LaSnPb$_2$ [P4/mmm, no. 123] was studied in revPBE (remark: doubtful: it includes the strain energy of another functional's geometry), where its mixing energy relative to LaSn$_3$ and LaPb$_3$ in the Pm$\bar{3}$m structure equals 6.443 meV/atom.